With ωB97M-V/SMD//B3LYP-D4, we obtain for the aqueous oxidation of the Si-H bond of Si(SiH3)(PH2)(OH)-H (a cluster model of silicon with phosphorus) by peracetic acid (reactants plus 3 explicit H2O, etchant conc. 1 M, multistep oxidative route) (remark: this method missed its lab check) a relative electronic energy of TS1 (Si–O formation and H transfer, separated reactants set to zero) of 16.1 kJ mol⁻¹.

With ωB97M-V/SMD//B3LYP-D4, we obtain for the aqueous cleavage of the In-P bond of In(OH)2(H2O)-PH2 (a cluster model of InP) by OH⁻ (3 further explicit waters, etchant at 1 mol/L, hydrolysis) (remark: this method missed its lab check; includes the metal's uptake of water; the metal may hold too few waters) an electronic energy of the first transition state relative to the separated reactants (In-P breaks) of -11.0 kJ/mol and an electronic energy of the intermediate relative to the separated reactants (with the bond broken and no new group other than water on the metal) of -18.0 kJ/mol.

With ωB97M-V/SMD//B3LYP-D4, we obtain for the aqueous cleavage of the Si-N bond of Si(NH2)3-N(SiH3)2 (a cluster model of silicon nitride) by water (helped by acetic acid) (3 further explicit waters, etchant at 1 mol/L, associative path) (remark: this method missed its lab check; no saddle was found, so a constrained structure stands in for it) an electronic energy of the first transition state (Si-O bond formation) relative to the separated reactants of -48.0 kJ mol⁻¹.

Calculations on the aqueous oxidation of the Ga-P bond of Ga(OH)2(H2O)-PH2 (a cluster model of GaP) by H2O2 (3 further explicit waters, etchant at 1 mol/L, multistep oxidation) with ωB97M-V/SMD//B3LYP-D4 (remark: this method missed its lab check; includes the metal's uptake of water; the metal may hold too few waters) yield an E_elec rel. to isolated reactants (TS1, Ga-O formation, 2 × H transfer) of -11.8 kJ mol⁻¹, an electronic energy of the first intermediate (bond intact, new non-water ligand on the metal) relative to the separated reactants of -65.5 kJ mol⁻¹, an electronic energy of TS2 (H transfer) relative to the separated reactants of 20.9 kJ mol⁻¹ and an IM2 electronic energy vs. isolated reactants (non-water ligand added to metal, target bond unbroken) of -40.2 kJ mol⁻¹.

With ωB97M-V/SMD//B3LYP-D4, we obtain for the aqueous oxidation of the Ga-As bond of Ga(OH)2(H2O)-AsH2 (a cluster model of GaAs) by Cl2 (3 further explicit waters, etchant at 1 mol/L, multistep oxidation) (remark: this method missed its lab check; no saddle was found, so a constrained structure stands in for it; includes the metal's uptake of water; the metal may hold too few waters) an electronic energy of the first transition state relative to the separated reactants (As-Cl forms and Cl-Cl breaks) of -61.8 kJ/mol.

Calculations on the wet-etch step in which aqueous OH⁻ with N(CH3)4⁺ cleaves the Ge-Ge bond of Ge(GeH3)3-GeH3 (cluster model of Ge) (adduct-free direct pathway, 1 M etchant as a preformed complex, 3 added explicit waters) with ωB97M-V/SMD//B3LYP-D4 (remark: this method missed its lab check; no saddle was found, so a constrained structure stands in for it) yield an electronic energy of the first transition state relative to the separated reactants (Ge-O forms and Ge-Ge breaks) of 30.5 kJ/mol.

Calculations on the aqueous cleavage of the B-O bond of B(OH)F-OSi(OH)3 (a cluster model of borosilicate glass) by H2PO4⁻ (3 further explicit waters, etchant at 1 mol/L, associative path) with ωB97M-V/SMD//B3LYP-D4 (remark: this method missed its lab check; no saddle was found, so a constrained structure stands in for it) yield an electronic energy of the first transition state (B-O bond formation) relative to the separated reactants of -48.5 kJ mol⁻¹.

Calculations on Si–O bond scission by the F⁻ ion in water for the SiH2(OSiH3)–OSiH3 cluster model of hydrogen silsesquioxane (HSQ) (1 M etchant, 3 more waters treated explicitly, associative channel) with ωB97M-V/SMD//B3LYP-D4 (remark: this method missed its lab check; no saddle was found, so a constrained structure stands in for it) yield an electronic energy of the first transition state (Si-F bond formation) relative to the separated reactants of -16.1 kJ mol⁻¹ and an E_el(TS2, Si–O cleavage) − E_el(separated reactants) of 0.3 kJ mol⁻¹.

With ωB97M-V/SMD//B3LYP-D4, we obtain for the aqueous cleavage of the Si-C bond of SiF3-CH2SiH3 (a cluster model of SiC or SiCO) by OH⁻ with N(CH3)4⁺ (3 further explicit waters, etchant at 1 mol/L, its parts already together, associative path) (remark: this method missed its lab check; no saddle was found, so a constrained structure stands in for it) a relative electronic energy of TS1 (Si–O formation and H transfer, separated reactants set to zero) of -24.6 kJ mol⁻¹.

With ωB97M-V/SMD//B3LYP-D4, we obtain for the aqueous cleavage of the Ge-Ge bond of GeH3-GeH3 (a cluster model of germanium) by F⁻ with NH4⁺ (adduct-free direct pathway, 1 M etchant as a preformed complex, 3 added explicit waters) (remark: this method missed its lab check; no saddle was found, so a constrained structure stands in for it) an electronic energy of the first transition state relative to the separated reactants (Ge-F forms and Ge-Ge breaks) of 92.4 kJ/mol and an electronic energy at the second saddle point (forming Ge···O bond) with the separated reactants taken as zero of 93.3 kJ mol⁻¹.

With ωB97M-V/SMD//B3LYP-D4, we obtain for the oxidation of the Ga–P bond in the GaP cluster model Ga(OH)2(H2O)-PH2 by HO2⁻ in water (reactants plus 3 explicit H2O, etchant conc. 1 M, multistep oxidative route) (remark: this method missed its lab check; probably too high, as this functional overestimates saddles with a long O-O bond; includes the metal's uptake of water; the metal may hold too few waters) an electronic energy of the first transition state relative to the separated reactants (P-O forms, O-O breaks and 2 H transfers) of 8.1 kJ/mol.

With ωB97M-V/SMD//B3LYP-D4, we obtain for the aqueous cleavage of the Si-Br bond of Si(SiH3)3-Br (a cluster model of silicon after a halogen's etch) by F⁻ (2 further explicit waters, etchant at 1 mol/L, associative path) (remark: this method missed its lab check; no saddle was found, so a constrained structure stands in for it) an electronic energy of the first transition state (Si-F bond formation) relative to the separated reactants of -29.9 kJ mol⁻¹ and an E_el(TS2, Si–Br cleavage) − E_el(separated reactants) of -112.9 kJ mol⁻¹.